PBEsol predicts that a sheet of AlSb (-1.5% uniaxial strain in its plane, at right angles to a shortest lattice vector) has a density of electronic states g(E) within roughly 0.2 eV on either side of the Fermi level of 0.481 states/eV per atom and a 2D uniaxial stress σ (positive in tension) of 0.391 N/m.